{"formula": "Pt-Ag-Zn compound Pt₂AgZn₂", "sg": "P4/mbm", "case": "(100) face, film thickness 11.0 Å", "xc": "rev-vdW-DF2", "E_vac − EF [eV]": 4.94}